Computed values

rev-vdW-DF2 run on adsorbed NCCN on Mo(321) finished: nearest surface Mo distance from adsorbate N = 2.07 Å, nearest surface Mo distance from adsorbate C = 2.07 Å, r_max(N–C), adsorbate-internal bonds = 1.38 Å, internal C-C bond length of the adsorbate = 1.54 Å